α-VIr in Cmmm, +2.4% uniaxial strain along [010]
functional: GGA-PBEsol
remark: without LO-TO splitting
highest Γ-point phonon frequency: 336 1/cm

Al3GaSb2Bi2 in Fmm2, orthorhombic, uniaxial strain ε = -3% along [010]
functional: HSE06 hybrid DFT
remark: without LO-TO splitting
highest Γ-point phonon frequency: 331 1/cm

Ag4IrCu in I422, tetragonal
functional: HSE06 hybrid DFT
remark: without LO-TO splitting
highest Γ-point phonon frequency: 259 1/cm

Rh4CuAl5 in P-6m2, hexagonal
functional: GGA-PBEsol
remark: without LO-TO splitting
highest Γ-point phonon frequency: 379 1/cm

Hg2Zn3Se4Te in R3m, -0.5% biaxial strain in the (0001) plane
functional: r2SCAN meta-GGA
remark: without LO-TO splitting
highest Γ-point phonon frequency: 230 1/cm

Li2CdGeSe2Te2 in Fmm2, +2% biaxial strain in the (010) plane, other dimensions held
functional: PET-OMat-S+D3(BJ) (machine-learned potential)
remark: without LO-TO splitting
highest Γ-point phonon frequency: 376 1/cm

Ir4PdPt3 in I4/mmm, tetragonal
functional: PET-OMat-S (machine-learned potential)
remark: without LO-TO splitting
highest Γ-point phonon frequency: 213 1/cm

KNaCa2Cl2Br4 in Amm2, orthorhombic
functional: r2SCAN meta-GGA
remark: without LO-TO splitting
highest Γ-point phonon frequency: 237 1/cm

Au2Ga2GeO6 in C2/m, monoclinic, pressurized to 9 GPa
functional: PET-OMat-S (machine-learned potential)
remark: without LO-TO splitting
highest Γ-point phonon frequency: 685 1/cm

RuCo2Ag in P3m1, trigonal
functional: r2SCAN meta-GGA
remark: without LO-TO splitting
highest Γ-point phonon frequency: 300 1/cm

P2O2Se in I4/mmm, tetragonal
functional: GGA-PBEsol
remark: without LO-TO splitting
highest Γ-point phonon frequency: 482 1/cm

InTeS in Cmcm, orthorhombic, pressurized to 4.5 GPa
functional: HSE06 hybrid DFT
remark: without LO-TO splitting
highest Γ-point phonon frequency: 269 1/cm